Simulation summary

* Cu4Si(1 1 0) slab (space group I4/m, tetragonal), 4.0 Å film: r²SCAN density of electronic states g(E) within roughly 0.2 eV on either side of the Fermi level 0.476 states/eV per atom
* HfUN2 (space group P4/mmm): MS-B86bl calculated E_g 0.00 eV
* Fe6GeSi (space group P4/mmm): OFR2 density of electronic states g(E) within roughly 0.4 eV on either side of the Fermi level 0.721 states/eV per atom, spin polarization near the Fermi level -41.90 %, maximum atom-resolved spin moment 2.193 μB
* Mg3Au4Sn (space group Im-3m, cubic), Ga_Sn center, 1 in 4: vdW-DF (remark: doubtful: it includes the strain energy of another functional's geometry) ΔE_sub -0.53 eV